DFT results

At the DFT (PBEsol) level, monoclinic Th$_{4}$PNAs$_{2}$O$_{2}$ (Pm, no. 6) (remark: doubtful: the cell and its end members may not have kept one structure) shows a formation energy referenced to the P2/m phases of Th$_{2}$NAsO and Th$_{2}$PAsO of 68.17 meV per atom. At the r2SCAN meta-GGA level, tetragonal CdIn$_{2}$GeAs$_{4}$(100) (I-42m, no. 121) (15.1 Å film) shows a mean distance to the closest neighbouring atom of 2.523 angstrom, a separation of the film's two opposite outermost atomic planes of 16.02 angstrom and a smallest interatomic separation of 2.394 angstrom. According to r2SCAN meta-GGA, monoclinic RuCoNi(100) (C2/m, no. 12) (5.2 Å film) has a workfunction of 4.33 eV. According to DFT (PBEsol), rhombohedral CsBiSTe(11-20) (R3m, no. 160) (10.9 Å film) has a calculated electronic band gap of 1.19 eV. At the HSE06 hybrid DFT level, indium replacing gallium in monoclinic CsGaS$_{3}$ (P2$_{1}$/c, no. 14) (1 in 8) (remark: doubtful: it includes the strain energy of another functional's geometry) shows a ΔE$_{sub}$ of 0.62 eV. At the DFT (PBEsol) level, neutral scandium on the sulfur site in tetragonal ScZrS (P4/nmm, no. 129) (24-atom cell, from the pure elements) shows an energy of formation of 5.18 eV. According to r2SCAN meta-GGA, hexagonal Sr$_{2}$Cu$_{3}$Al$_{6}$(10-10) (P-62m, no. 189) (6.7 Å film) (remark: doubtful) has a density of states within about 0.2 eV of the Fermi energy of 0.356 states/eV per atom. At the r²SCAN+rVV10 level, a sheet of MoTlOI4 (C2) (1 layer) (remark: not the ground state) shows an ionisation energy of 5.96 eV. At the HSE06 hybrid DFT level, C substituting for N (next to 4 Hf, 1 Mo and 1 Ti) in Hf2TiMoN2 (Amm2) (1 in 8) shows a ΔE$_{sub}$ of 1.46 eV. According to r2SCAN meta-GGA, a neutral Sr vacancy in SrAu4Sb (F-43m) (24-atom cell) has a density of states within about 0.4 eV of the Fermi energy of 0.366 states/eV per atom. At the HSE06 hybrid DFT level, orthorhombic GaAl$_{2}$P$_{3}$(110) (Cmc2$_{1}$, no. 36) (7.6 Å film) shows a surface energy per unit area of 0.86 J/m2. According to r2SCAN meta-GGA, triclinic Y$_{2}$CuS$_{2}$Te$_{2}$O$_{14}$ (P-1, no. 2) has a ΔE$_{f}$ of -2.04 eV/atom. At the DFT-LDA level, a two-dimensional (2D) nanosheet of trigonal Mg$_{2}$Ga$_{2}$S$_{5}$ (P-3m1, no. 164) (1 layer) shows a hole eff. mass (directional harmonic avg.) of 0.547 m0. According to DFT-LDA, the (100) surface of RhCo2Ni (I4/mmm) (7.1 Å film) has a net magnetic moment μ of 1.29 μB per atom. According to PET-OMAD-S (machine-learned potential), tetragonal TaW$_{6}$ (I4/mmm, no. 139) has a minimum optical phonon frequency ω$_{min}$ at the Γ point (imaginary modes negative) of 74.98 cm^-1. At the SCAN+rVV10 level, tetragonal Tl$_{4}$InBr$_{5}$ (I4/m, no. 87) shows a calculated minimum direct energy gap of 2.178 eV. According to DFT (PBEsol), monoclinic Pd$_{2}$InSb(001) (P2$_{1}$/c, no. 14) (12.3 Å film) has a density of states within about 0.2 eV of the Fermi energy of 0.399 states/eV per atom. At the SG4 level, a neutral Ru vacancy in WRu2Al (Fm-3m) (32-atom cell) shows a density of states within about 0.4 eV of the Fermi energy of 0.886 states/eV per atom. At the DFT (PBEsol) level, the (11-20) surface of VO (R-3m) (6.6 Å film) (remark: doubtful) shows a net magnetic moment μ of 0.30 μB per atom. According to DFT-LDA, a neutral Te vacancy in a sheet of SiBiTe3 (30-atom cell) (remark: doubtful) has an ionisation energy of 5.39 eV. According to r2SCAN meta-GGA, cubic TiMnFeAl(110) (F-43m, no. 216) (6.2 Å film) (remark: doubtful) has a density of states within about 0.2 eV of the Fermi energy of 0.675 states/eV per atom, a degree of spin polarisation around E$_{F}$ of -23.21 % and a largest local magnetic moment (spin contribution) of 3.436 μB. At the DFT (PBEsol) level, the (001) surface of Ca2W2N5 (C2/m) (22.8 Å film) shows a surface energy per unit area of 0.77 J/m2. At the HSE06 hybrid DFT level, triclinic MgHgGa$_{2}$Al$_{2}$S$_{6}$Se$_{2}$ (P1, no. 1) shows an effective mass of electrons of 0.23 m0. According to WC, GaAl5P3Sb3 (Pm) has a calculated largest spacing between adjacent energy levels near the Fermi level of 0.459 eV and a calculated highest occupied to lowest unoccupied eigenvalue gap of 0.459 eV. At the PET-OMat-S (machine-learned potential) level, palladium replacing niobium in Cr3Si-type Nb$_{3}$Rh (1 in 24) shows a ΔE$_{sub}$ of 0.30 eV. According to vdW-DF2, rhombohedral B$_{4}$PAsSb$_{2}$ (R3m, no. 160) has a hole eff. mass (directional harmonic avg.) of 0.249 m0. At the optB88-vdW level, monoclinic Sr$_{2}$IrCdIn (Cm, no. 8) (remark: doubtful: it includes the strain energy of another functional's geometry) shows a formation energy referenced to the C2/m phases of Sr$_{2}$IrCd$_{2}$ and Sr$_{2}$IrIn$_{2}$ of 6.481 meV per atom. At the DFT-LDA level, Hf substituting for Ti in TiRhZn (P-3m1) (1 in 12) shows a density of states within about 0.4 eV of the Fermi energy of 0.586 states/eV per atom. According to DFT (PBEsol), monoclinic VHf$_{2}$NbC$_{4}$ (C2/m, no. 12) has a density of states within about 0.2 eV of the Fermi energy of 0.392 states/eV per atom, a G$_{Hill}$ of 202.1 GPa, an E$_{Hill}$ of 488.7 GPa, a ν (Hill average) of 0.209, a longitudinal sound velocity v$_{l}$ (polycrystalline) of 7.291 km s⁻¹ and an isotropic aggregate V$_{S}$ of 4.424 km s⁻¹. At the PET-MAD-S 1.6 (machine-learned potential) level, PtAg2 (P-3m1) shows a ΔE$_{f}$ of -0.04 eV/atom. According to DFT-LDA, orthorhombic BeCdSe$_{2}$ (Pna2$_{1}$, no. 33) has a hole eff. mass (directional harmonic avg.) of 0.388 m0. At the r²SCAN+rVV10 level, tetragonal CaZn$_{2}$AlSi(100) (I-4m2, no. 119) (10.0 Å film) shows a workfunction of 3.86 eV.